When the Sc-Al pair (ScHf–AlHf) in HZO (HfZrO4) (space group Pc) (polar orthorhombic phase, Hf and Zr in alternate (001) planes, charge -1, spin 1/2, about C1 symmetry, nucleus: O with 1 Al at 1.91 Å, 1 Zr at 2.33 Å and 1 Sc at 2.58 Å, with the most spin) is calculated with DFT-HSE06 (remark: this charge is never the stable one), the net p spin on the atom (in its PAW sphere) is 0.633 electrons.

When N-covered NiAl(110) at a coverage of 8.7 N atoms/nm², starting from the clean surface (0.92 nm² cell) is calculated with r2SCAN+rVV10 (remark: a rebuilt layer, which a real surface needn't reach), the mean Bader charge before the modification (lifted surface Al bonded to 3 N of the added atoms) is 1.68 e, the mean Bader charge after the modification (lifted surface Al bonded to 3 N of the added atoms) is 2.44 e, the mean length of the intact back bonds to Ni before the modification (lifted surface Al bonded to 3 N of the added atoms) is 2.448 Å and the mean length of the intact back bonds to Ni after the modification (lifted surface Al bonded to 3 N of the added atoms) is 2.575 Å.

We ran HSE06 on r2SCAN geometries on an O atom (bonded to 2 Ga and 1 Zn; 3.61 Å from the defect) at an O vacancy (charge +2; the missing O was bonded to 2 Ga and 1 Zn; nearest metals Ga at 1.6 Å, Ga at 2.0 Å, Zn at 2.0 Å, Zn at 3.0 Å and Zn at 3.4 Å) in amorphous oxide of Ga and Zn in the atomic ratio 1:1 (remark: such values missed their lab check; a learned potential made the glass; includes a lasting rearrangement of the glass) and found that its quadrupole coupling C_Q of ¹⁷O is 5.77 MHz.

We ran r2SCAN+rVV10//rev-vdW-DF2 on the reaction 2 Ni(iPr-amd)2(g) + 1/2 Si2Cl6(g) + 15/2 H2(g) → Ni2Si(s) + 4 CH3CH(CH3)NCHCH3(g) + 4 CH3CHCH2(g) + 3 HCl(g) + 4 NH3(g) (iPr-amd: N,N'-diisopropylacetamidinate) (remark: this method missed its lab check, putting depositions too far uphill) and found that its electronic reaction energy is 0.17 eV, its reaction free energy with each gas at 1 bar (200 °C) is -4.76 eV, its reaction free energy with each gas at 1 bar (300 °C) is -5.87 eV and its reaction free energy with each gas at 1 bar (400 °C) is -6.94 eV.

We ran HSE06-D3(BJ)//r2SCAN+rVV10 with a ωB97M-V cluster correction on the reaction SnCl3* + H* → SnCl2* + HCl(g) (elimination from an adsorbed fragment; the group's Cl leaves with the other site's H, and its Sn atom bonds to that site) at two bonded surface atoms (Ge-SnCl3 and Ge-H) on silicon (110) passivated with hydrogen except at the sites involved (1.25 nm² cell) (remark: not checked against measurements; no saddle was found) and found that its activation barrier is 2.29 eV and its overall barrier (largest rise from any state to a later one, desorption included) is 2.29 eV.

When a Zn atom (with a share of the trapped electrons; neighbours O at 1.93, 2.00 and 2.20 Å; nearest metal In at 2.53 Å; 2.84 Å from the defect) at an O vacancy holding one H (charge -1; as H on metal; the missing O was bonded to 2 In and 2 Zn; nearest metals Zn at 2.1 Å, In at 2.2 Å, In at 2.3 Å, Zn at 2.8 Å and Zn at 3.0 Å) in amorphous oxide of In and Zn in the atomic ratio 1:3 is calculated with HSE06 ΔSCF on r2SCAN geometries (remark: not checked against measurements; a learned potential made the glass; it may ionize in a larger cell; metals trap two of the electrons, and in HSE06 such forms are almost never as stable as charge +1; without the cell's charged background, about 0.2 eV higher per unit of positive charge), the core-level Zn 2p binding-energy shift (relative to its element's mean in the defect-free film) is 0.20 eV.

We ran rev-vdW-DF2 on the transition state for diffusion of Cl into the Si-terminated hexagonal MoSi2(10-11) surface (1.4 Cl atoms/nm², between its most stable site on the surface and that up to 2.15 Å deep) (remark: the saddle leads to a state with a displaced host atom) and found that its height of Cl above the clean surface's top atoms is -2.86 Å, its distance from Cl to the nearest Si is 2.11 Å, its distance from Cl to the nearest Mo is 2.28 Å and its Bader charge of Cl is -0.93 e.

We ran r2SCAN+rVV10 on a surface Cu atom (bonded to 9 Cu, and to Br of the adsorbate; level with the adsorbate-free surface's top heavy atom; one of 9 alike) beside reacted SbBr3 (split into Sb (on Cu) and 3 × Br (on Cu)) on pristine Cu(111) (coverage 1.14 per nm²) (remark: other products may be lower) and found that its shortest bond length Cu-Cu is 2.44 Å, its longest bond length Cu-Cu is 2.56 Å and its bond length Cu-Br (to the adsorbate) is 2.50 Å.